Simulation summary

- MoNbSi₂C₄ in P3m1, trigonal: r²SCAN elastic constant C33 391.4 GPa, elastic constant C44 56.52 GPa, Poisson's ratio (Hill average) 0.315, longitudinal speed of sound in a polycrystal 8.043 km/s, transverse speed of sound in a polycrystal 4.181 km/s, elastic Debye temperature 608.8 K
- Ga₂AgIr₄Fe in P4/mmm, tetragonal: PBEsol+DMFT largest lasting moment of a d shell in the paramagnet 2.827 μB, largest instantaneous moment of a d shell 2.993 μB